| compound | space group | system | method | calculated band gap [eV] |
|---|---|---|---|---|
| tetragonal Al2LaSbO6 | No. 123 | (2+2) SL | r2SCAN0+D4 | 3.96 |